First-principles data

Q: What does HSE06 give for antisite C on the Si sublattice paired with a H interstitial in 4H-silicon carbide (4H polytype, charge 0, spin 1/2, on the hexagonal site of Si, about Cs symmetry, nucleus: Si with 4 C at 1.88 to 1.90 Å, 2.62 Å from the atom with the most spin, mean of 2 alike)?
A: The net spin on the atom (in its Voronoi cell) is 0.035 electrons, the net s spin on the atom (in its PAW sphere) is 0.006 electrons, the net p spin on the atom (in its PAW sphere) is 0.007 electrons and the net d spin on the atom (in its PAW sphere) is 0.007 electrons.

Q: What does HSE06 on r2SCAN geometries give for an O atom (bonded to 2 Ga and 1 Zn; 3.60 Å from the defect) at interstitial H (charge +1; as a hydroxyl; nearest metals In at 2.5 Å, Zn at 2.5 Å, Zn at 2.7 Å, Zn at 2.7 Å and In at 2.7 Å) in amorphous InGaZnO₄ quenched at 270 K/ps (remark: such values missed their lab check; a learned potential made the glass; the sign means little, as η is near 1)?
A: The quadrupole coupling C_Q of ¹⁷O is 4.30 MHz.